DFT results

4-atom Nb cluster on the bare TiN(100) surface, putative global minimum, unreacted with the surface / DFT-PBEsol (remark: the same calculation in r2SCAN+rVV10 missed its lab check; a much lower form may have been missed) / Eb/n relative to isolated adatoms (positive = attractive): 2.24 eV / adatom detachment energy (one atom, final state an isolated adatom): 3.95 eV / formation energy per atom relative to the bulk metal: 1.49 eV / reaction energy for dissociation into adsorbed fragments of 2 and 2 atoms: 3.03 eV
a 4-atom Ir cluster on bare β-Mo2N(001), lowest form found, unreacted with the surface / DFT-PBEsol (remark: the same calculation in r2SCAN+rVV10 missed its lab check; rests on an intact structure that is metastable against reacting with the surface) / Eb/n relative to isolated adatoms (positive = attractive): 0.15 eV / adatom detachment energy (one atom, final state an isolated adatom): 0.56 eV / formation energy per atom relative to the bulk metal: 1.02 eV / energy released per atom on forming the adsorbed cluster from free gas-phase atoms (positive if exothermic): 7.36 eV / reaction energy for dissociation into adsorbed fragments of 2 and 2 atoms: 1.92 eV
adsorbed Sb cluster of size n = 6 on an isolated MoS2 monolayer with a 1/16 fraction of S vacancies in its top S plane, putative global minimum, unreacted with the surface / r2SCAN+rVV10 (remark: this method missed its lab check; each separated part has a vacancy of its own) / Eb/n relative to isolated adatoms (positive = attractive): -0.57 eV / adatom detachment energy (one atom, final state an isolated adatom): -0.40 eV / reaction energy for dissociation into adsorbed fragments of 4 and 2 atoms: 0.79 eV / reaction energy for dissociation into adsorbed fragments of 3 and 3 atoms: 1.47 eV
Sb2/Cu(111), putative global minimum, unreacted with the surface / r2SCAN+rVV10 (remark: this method missed its lab check) / Eb/n relative to isolated adatoms (positive = attractive): 0.15 eV / adatom detachment energy (one atom, final state an isolated adatom): 0.30 eV / energy released per atom on forming the adsorbed cluster from free gas-phase atoms (positive if exothermic): 3.45 eV
Ti2/Ru(0001), putative global minimum, unreacted with the surface / r2SCAN+rVV10 (remark: this method missed its lab check) / Eb/n relative to isolated adatoms (positive = attractive): -0.07 eV / adatom detachment energy (one atom, final state an isolated adatom): -0.14 eV / formation energy per atom relative to the bulk metal: -0.93 eV / energy released per atom on forming the adsorbed cluster from free gas-phase atoms (positive if exothermic): 5.81 eV
a 6-atom Pt cluster on bare MgO(100), lowest form found, unreacted with the surface / DFT-PBEsol (remark: the same calculation in r2SCAN+rVV10 missed its lab check) / Eb/n relative to isolated adatoms (positive = attractive): 1.59 eV / adatom detachment energy (one atom, final state an isolated adatom): 2.00 eV / formation energy per atom relative to the bulk metal: 1.94 eV / reaction energy for dissociation into adsorbed fragments of 4 and 2 atoms: 3.48 eV / reaction energy for dissociation into adsorbed fragments of 3 and 3 atoms: 3.22 eV
Sb_2/h-BN monolayer, putative global minimum, unreacted with the surface / HSE06+D3(BJ)//r2SCAN+rVV10 (remark: the same calculation in r2SCAN+rVV10 missed its lab check) / Eb/n relative to isolated adatoms (positive = attractive): 1.38 eV / adatom detachment energy (one atom, final state an isolated adatom): 2.76 eV / energy released per atom on forming the adsorbed cluster from free gas-phase atoms (positive if exothermic): 1.63 eV
ZnO(10-10)-supported Rh_3 (clean surface, wurtzite phase), putative global minimum, unreacted with the surface / rev-vdW-DF2 (remark: the same calculation in r2SCAN+rVV10 missed its lab check) / Eb/n relative to isolated adatoms (positive = attractive): 1.22 eV / formation energy per atom relative to the bulk metal: 2.35 eV / energy released per atom on forming the adsorbed cluster from free gas-phase atoms (positive if exothermic): 3.76 eV
Cu5/Al(111), putative global minimum, unreacted with the surface / DFT-PBEsol (remark: the same calculation in r2SCAN+rVV10 missed its lab check) / Eb/n relative to isolated adatoms (positive = attractive): 0.50 eV / adatom detachment energy (one atom, final state an isolated adatom): 0.68 eV / formation energy per atom relative to the bulk metal: 0.42 eV / energy released per atom on forming the adsorbed cluster from free gas-phase atoms (positive if exothermic): 3.66 eV / reaction energy for dissociation into adsorbed fragments of 3 and 2 atoms: 0.87 eV
In_2 on clean monoclinic HfO2(-111), putative global minimum, unreacted with the surface / DFT-PBEsol (remark: the same calculation in r2SCAN+rVV10 missed its lab check) / Eb/n relative to isolated adatoms (positive = attractive): 0.32 eV / adatom detachment energy (one atom, final state an isolated adatom): 0.63 eV / energy released per atom on forming the adsorbed cluster from free gas-phase atoms (positive if exothermic): 1.73 eV
4-atom Sb cluster on the bare AlN(10-10) surface, putative global minimum, unreacted with the surface / DFT-PBEsol (remark: the same calculation in r2SCAN+rVV10 missed its lab check) / Eb/n relative to isolated adatoms (positive = attractive): 1.02 eV / adatom detachment energy (one atom, final state an isolated adatom): 1.61 eV / energy released per atom on forming the adsorbed cluster from free gas-phase atoms (positive if exothermic): 3.45 eV / reaction energy for dissociation into adsorbed fragments of 2 and 2 atoms: 0.69 eV
a 2-atom Ag cluster on bare InP(110), lowest form found, unreacted with the surface / HSE06+D3(BJ)//r2SCAN+rVV10 (remark: the same calculation in r2SCAN+rVV10 missed its lab check) / Eb/n relative to isolated adatoms (positive = attractive): 0.57 eV / adatom detachment energy (one atom, final state an isolated adatom): 1.14 eV / energy released per atom on forming the adsorbed cluster from free gas-phase atoms (positive if exothermic): 2.35 eV
Rh_3 on clean W-terminated WC(0001), putative global minimum, unreacted with the surface / DFT-PBEsol (remark: the same calculation in r2SCAN+rVV10 missed its lab check) / Eb/n relative to isolated adatoms (positive = attractive): 0.19 eV / adatom detachment energy (one atom, final state an isolated adatom): 0.49 eV / formation energy per atom relative to the bulk metal: -0.25 eV / energy released per atom on forming the adsorbed cluster from free gas-phase atoms (positive if exothermic): 6.93 eV
5-atom Ru cluster on the bare RuO2(110) surface, putative global minimum, unreacted with the surface / RPBE (remark: the same calculation in r2SCAN+rVV10 missed its lab check; the slab's magnetism may be an artefact) / Eb/n relative to isolated adatoms (positive = attractive): 1.39 eV / adatom detachment energy (one atom, final state an isolated adatom): 1.78 eV / formation energy per atom relative to the bulk metal: 1.57 eV / energy released per atom on forming the adsorbed cluster from free gas-phase atoms (positive if exothermic): 4.41 eV
2-atom Ru cluster on Si(100)-(2×1):F with one F on each dimer atom, lowest-energy configuration found, surface reaction allowed / rev-vdW-DF2 (remark: the same calculation in r2SCAN+rVV10 missed its lab check; an atom lies within the surface; it reacts with the surface, and a lower structure may well be missing) / Eb/n relative to isolated adatoms (positive = attractive): 0.36 eV / formation energy per atom relative to the bulk metal: 1.43 eV / energy released per atom on forming the adsorbed cluster from free gas-phase atoms (positive if exothermic): 5.73 eV
Ru_4 on bare CoSi2(111) terminated by a Si-Co-Si trilayer, putative global minimum, unreacted with the surface / r2SCAN+rVV10 (remark: this method missed its lab check; the flat form isn't level) / Eb/n relative to isolated adatoms (positive = attractive): -0.40 eV / formation energy per atom relative to the bulk metal: 0.13 eV / energy released per atom on forming the adsorbed cluster from free gas-phase atoms (positive if exothermic): 6.54 eV
titanium cluster (n = 3) on a bare alpha-phase Al2O3(0001) substrate, putative global minimum, unreacted with the surface / rev-vdW-DF2 (remark: the same calculation in r2SCAN+rVV10 missed its lab check) / Eb/n relative to isolated adatoms (positive = attractive): 0.71 eV / adatom detachment energy (one atom, final state an isolated adatom): 1.21 eV / formation energy per atom relative to the bulk metal: 1.19 eV / energy released per atom on forming the adsorbed cluster from free gas-phase atoms (positive if exothermic): 4.20 eV
a 6-atom Nb cluster on W(110), lowest form found, unreacted with the surface / RPBE (remark: the same calculation in r2SCAN+rVV10 missed its lab check) / Eb/n relative to isolated adatoms (positive = attractive): 0.45 eV / adatom detachment energy (one atom, final state an isolated adatom): 0.78 eV / formation energy per atom relative to the bulk metal: -0.05 eV / energy released per atom on forming the adsorbed cluster from free gas-phase atoms (positive if exothermic): 6.43 eV / reaction energy for dissociation into adsorbed fragments of 4 and 2 atoms: 0.75 eV / reaction energy for dissociation into adsorbed fragments of 3 and 3 atoms: 0.83 eV
a 4-atom Al cluster on Rh(111), lowest form found, unreacted with the surface / r2SCAN+rVV10 (remark: this method missed its lab check; a larger cell may hold a lower, longer shape; the program warned about an electronic state; the slab's magnetism may be an artefact) / Eb/n relative to isolated adatoms (positive = attractive): 0.14 eV / adatom detachment energy (one atom, final state an isolated adatom): 0.12 eV / formation energy per atom relative to the bulk metal: -1.15 eV / energy released per atom on forming the adsorbed cluster from free gas-phase atoms (positive if exothermic): 4.89 eV / reaction energy for dissociation into adsorbed fragments of 2 and 2 atoms: 0.45 eV
2-atom Cu cluster on bare bixbyite In2O3(111), putative global minimum, unreacted with the surface / r2SCAN+rVV10 (remark: this method missed its lab check; rests on an intact structure that is metastable against reacting with the surface) / Eb/n relative to isolated adatoms (positive = attractive): -0.13 eV / adatom detachment energy (one atom, final state an isolated adatom): -0.27 eV / formation energy per atom relative to the bulk metal: 1.41 eV / energy released per atom on forming the adsorbed cluster from free gas-phase atoms (positive if exothermic): 2.72 eV
2-atom W cluster on the bare GaAs(110) surface, lowest-energy configuration found, surface reaction allowed / r2SCAN+rVV10 (remark: this method missed its lab check; it reacts with the surface, and a lower structure may well be missing) / Eb/n relative to isolated adatoms (positive = attractive): 1.54 eV / formation energy per atom relative to the bulk metal: 2.79 eV / energy released per atom on forming the adsorbed cluster from free gas-phase atoms (positive if exothermic): 5.56 eV
a 2-atom Ag cluster on monolayer WS2, lowest form found, unreacted with the surface / DFT-PBEsol (remark: the same calculation in r2SCAN+rVV10 missed its lab check) / Eb/n relative to isolated adatoms (positive = attractive): 0.62 eV / adatom detachment energy (one atom, final state an isolated adatom): 1.24 eV / formation energy per atom relative to the bulk metal: 1.80 eV / energy released per atom on forming the adsorbed cluster from free gas-phase atoms (positive if exothermic): 1.29 eV
Rh_3/W2N(001), tetragonal β-Mo2N prototype, unterminated, lowest-energy configuration found, surface reaction allowed / r2SCAN+rVV10 (remark: this method missed its lab check; it reacts with the surface, and a lower structure may well be missing; the slab's magnetism may be an artefact; the surface is metastable, as it has a lower form) / Eb/n relative to isolated adatoms (positive = attractive): -0.02 eV / formation energy per atom relative to the bulk metal: -0.34 eV / energy released per atom on forming the adsorbed cluster from free gas-phase atoms (positive if exothermic): 6.12 eV
a 4-atom Rh cluster on bare θ-TaN(0001), ending in Ta, lowest form found, unreacted with the surface / r2SCAN+rVV10 (remark: this method missed its lab check; a larger cell may hold a lower, longer shape; the program warned about an electronic state; the slab's magnetism may be an artefact) / Eb/n relative to isolated adatoms (positive = attractive): -0.04 eV / adatom detachment energy (one atom, final state an isolated adatom): -0.06 eV / formation energy per atom relative to the bulk metal: -0.92 eV / energy released per atom on forming the adsorbed cluster from free gas-phase atoms (positive if exothermic): 6.71 eV / reaction energy for dissociation into adsorbed fragments of 2 and 2 atoms: 0.08 eV